{"formula": "LaAgGa2Al", "sg": "Imm2", "xc": "BEEF-vdW", "formation energy [eV/atom]": -0.45}
{"formula": "ordered Cs1.5Rb0.5AuP", "sg": "Pm", "case": "(001) plane strained biaxially by -3%", "xc": "DFT (PBEsol)", "energy relative to the unstrained cell [meV/atom]": 3.594, "mean in-plane stress, positive in tension [GPa]": -0.612}
{"formula": "ordered GaP0.25As0.75", "sg": "Pm", "xc": "PBEsol+D3", "volume [Å³/atom]": 22.1}
{"formula": "Al4AsSbBi2", "sg": "P2/m", "case": "at 1.5 GPa", "xc": "DFT-LDA", "calculated band gap [eV]": 0.00}
{"formula": "VCo", "sg": "P21/m", "xc": "r2SCAN meta-GGA", "remark": "without LO-TO splitting", "highest zone-center phonon [cm-1]": 313}
{"formula": "B3 MgSe", "xc": "WC", "calculated smallest direct gap [eV]": 2.628, "observed": "band gap 4.05 eV (zinc blende, 300 K)"}
{"formula": "P2Te5", "sg": "Fdd2", "xc": "DFT-LDA", "lowest optical phonon at the zone centre (negative if imaginary) [cm⁻¹]": -31.78}
{"formula": "Cs4BeAs2", "sg": "R-3m", "xc": "r2SCAN meta-GGA", "remark": "without LO-TO splitting", "highest zone-center phonon [cm-1]": 778}
{"formula": "Zr2VFe3", "sg": "R-3m", "xc": "DFT (PBEsol)", "density of states within about 0.2 eV of the Fermi level [states/eV per atom]": 0.993, "spin polarisation near the Fermi level [%]": -25.66, "shear modulus (Hill average) [GPa]": 58.73, "Young's modulus (Hill average) [GPa]": 158.7, "elastic constant C11 [GPa]": 303.2, "elastic constant C12 [GPa]": 132.3}
{"formula": "MoSiGe", "sg": "P3212", "case": "(0001) plane strained biaxially by +1.5%", "xc": "rev-vdW-DF2", "remark": "without LO-TO splitting", "highest zone-center phonon [cm-1]": 344}
{"formula": "Cd3Sc3P3SeS2", "sg": "Cm", "xc": "DFT (PBEsol)", "formation energy [eV/atom]": -0.81}
{"formula": "AlBNP", "sg": "P3m1", "case": "-2% uniaxial strain along [1-100]", "xc": "PET-MAD-S 1.6 (machine-learned potential)", "volume [Å³/atom]": 11.3}
{"formula": "CdMnSe2", "sg": "Pmm2", "xc": "HSE06 hybrid DFT", "remark": "not the ground state", "calculated band gap [eV]": 1.42}
{"formula": "Ti2TaGe2Si4", "sg": "C222", "xc": "DFT (PBEsol)", "lowest optical phonon at the zone centre (negative if imaginary) [cm⁻¹]": 112.9, "electron-phonon coupling constant λ": 0.241, "electrons' mean free path at 300 K [nm]": 13.88}
{"formula": "ordered Hg0.4Zn0.6S0.4Te0.6", "sg": "R3m", "case": "(10-10) plane strained biaxially by +1%", "xc": "PET-OMat-S (machine-learned potential)", "lowest optical phonon at the zone centre (negative if imaginary) [cm⁻¹]": 19.95}
{"formula": "Ba4FeCoO6", "sg": "C2/m", "xc": "PBEsol+SOC", "largest spin moment on one atom [μB]": 2.968, "largest orbital moment on one atom, in size [μB]": 0.183}
{"formula": "rhombohedral BaTiO3", "case": "(10-10) in-plane biaxial strain of +3%, no out-of-plane cell relaxation", "xc": "r2SCAN meta-GGA", "mean distance to the nearest neighbour [Å]": 2.046, "shortest distance from Ba to its first shell of neighbours [Å]": 2.780, "longest distance from Ba to its first shell of neighbours [Å]": 3.032}
{"formula": "CaZnPtGe2", "sg": "I-4m2", "xc": "DFT (PBEsol)", "density [g/cm³]": 8.111, "mean distance to the nearest neighbour [Å]": 2.627, "lattice constant a [Å]": 4.151, "lattice constant c [Å]": 10.59, "mean distance from the Zn site to its 4 nearest neighbours [Å]": 2.513}
{"formula": "orthorhombic RuB2", "xc": "HISS", "remark": "without LO-TO splitting", "highest zone-center phonon [cm-1]": 878}
{"formula": "Sc2HfVO", "sg": "P4/mmm", "case": "at the lattice parameters of Sc2HfNbO", "xc": "LAK", "density of states within about 0.2 eV of the Fermi level [states/eV per atom]": 0.641, "spin polarisation near the Fermi level [%]": -18.14, "largest spin moment on one atom [μB]": 1.923}
{"formula": "Sr2SCl2", "sg": "R-3m", "case": "at the lattice parameters of Sr2SBr2", "xc": "B1WC", "calculated band gap [eV]": 4.98}
{"formula": "CuO", "sg": "P42/mmc", "case": "uniaxial ε_[100] = -2.4%, ε⊥ = 0", "xc": "PET-MAD-S 1.6 (machine-learned potential)", "lowest optical phonon at the zone centre (negative if imaginary) [cm⁻¹]": 166.7}
{"formula": "LaRu2GeSi", "sg": "I4mm", "case": "at the lattice parameters of LaCo2GeSi", "xc": "r2SCAN meta-GGA", "mean distance to the nearest neighbour [Å]": 2.487, "mean distance from the Ru site to its 4 nearest neighbours [Å]": 2.358}
{"formula": "MgCdZnSe2S", "sg": "P1", "xc": "HSE06 hybrid DFT", "longitudinal speed of sound in a polycrystal [km/s]": 4.405, "transverse speed of sound in a polycrystal [km/s]": 2.200, "elastic Debye temperature [K]": 251.8}
{"formula": "LaTaNbIr2", "sg": "I-4m2", "xc": "HSE06 hybrid DFT", "density of states within about 0.2 eV of the Fermi level [states/eV per atom]": 0.540, "shear modulus (Hill average) [GPa]": 60.46, "Young's modulus (Hill average) [GPa]": 161.3, "elastic constant C11 [GPa]": 270.6, "elastic constant C12 [GPa]": 131.9, "elastic constant C13 [GPa]": 117.8}
{"formula": "ordered Sn0.5Si0.5O2", "sg": "P63", "xc": "optB88-vdW", "calculated band gap [eV]": 2.94}
{"formula": "ordered Cd0.4Zn0.6S0.6Se0.4", "sg": "R3m", "xc": "r2SCAN meta-GGA", "volume [Å³/atom]": 23.0}
{"formula": "Pb7S5SeTe", "sg": "R3m", "xc": "DFT (PBEsol)", "remark": "doubtful: the gap is so narrow that the bands may be inverted", "electron effective mass [m_e]": 0.12}
{"formula": "CsGaSe2", "sg": "C2/c", "xc": "DFT (PBEsol)", "remark": "doubtful", "electron effective mass [m_e]": 0.62}
{"formula": "NaGaIn2I6", "sg": "R-3", "xc": "HSE06 hybrid DFT", "formation energy [eV/atom]": -0.70}
{"formula": "Sc3AuGa3Si2", "sg": "P-62m", "xc": "DFT (PBEsol)", "lowest optical phonon at the zone centre (negative if imaginary) [cm⁻¹]": 69.50, "resistivity from phonons at 300 K (in the basal plane) [μΩ cm]": 57.56, "resistivity from phonons at 300 K (along c) [μΩ cm]": 125.6, "electron-phonon coupling constant λ": 0.828, "electrons' mean free path at 300 K [nm]": 2.622}
{"formula": "InGaPoSe2", "sg": "Cc", "xc": "HSE06 hybrid DFT", "calculated band gap [eV]": 1.85}